Ca₂LaMn₂O₇ (#63) | r2SCAN+U | density of states at the Fermi level: 0.049 per eV per atom
AlCo₂GaRh₄ (#123) | DFT-r2SCAN | density of states at the Fermi level: 0.31 per eV per atom
Y8As4Se3 (C2/m) | r2SCAN+rVV10 | density of states at the Fermi level: 0.44 per eV per atom
Mg₃PtRh₂ (#123) | DFT-r2SCAN | density of states at the Fermi level: 0.38 per eV per atom
Cr₆Ge₆Ho (#38) | DFT-r2SCAN | density of states at the Fermi level: 0.32 per eV per atom
C₂MgSnZr₄ (#187) | DFT-r2SCAN | density of states at the Fermi level: 0.44 per eV per atom
IrRhSr (#74) | DFT-r2SCAN | density of states at the Fermi level: 0.93 per eV per atom
Y2CO (C2/c) | DFT-r2SCAN | density of states at the Fermi level: 0.044 per eV per atom
Cu₂Ge₃Sr₃ (#63) | DFT-r2SCAN | density of states at the Fermi level: 0.55 per eV per atom
PtSb₂Ti₅ (#140) | DFT-r2SCAN | density of states at the Fermi level: 0.77 per eV per atom
Cu₂Sb₂Sr (#129) | DFT-r2SCAN | density of states at the Fermi level: 0.30 per eV per atom
Ti4GeSi (P4/mcc) | DFT-r2SCAN | density of states at the Fermi level: 0.43 per eV per atom
InSr₃Zn₃ (#63) | DFT-r2SCAN | density of states at the Fermi level: 0.45 per eV per atom
LiV3Cl8 (R-3m) | r2SCAN+U+rVV10 | density of states at the Fermi level: 0.27 per eV per atom
AsP₂Sn₃ (#139) | DFT-r2SCAN | density of states at the Fermi level: 0.31 per eV per atom
Ba₂Sb₃Zn₂ (#12) | r2SCAN+rVV10 | density of states at the Fermi level: 0.022 per eV per atom